Nb3Mo3PtAl (#146) was studied in GGA-PBEsol, where its B_0 equals 227 GPa.
Within r²SCAN+rVV10, Zr2TiSe3Te3 (P3m1) is found to have a B_0 of 31 GPa.
ordered In0.5Ga0.5MoO4 (#164) was studied in GGA-PBEsol, where its B_0 equals 43 GPa.
Within HSE, Hf2MoNi (#123) is found to have a B_0 of 155 GPa.
WNbGeSi3 (P4/mmm) was studied in PET-OMAD-S (machine-learned potential), where its B_0 equals 180 GPa.
InAl3P3Bi (#156) was studied in HSE, where its B_0 equals 70 GPa.
Within PET-OMat-S (machine-learned potential), ZrPd8 (#139) is found to have a B_0 of 161 GPa.
Within GGA-PBEsol, Fr2K2OCl2 (#139) is found to have a B_0 of 14 GPa.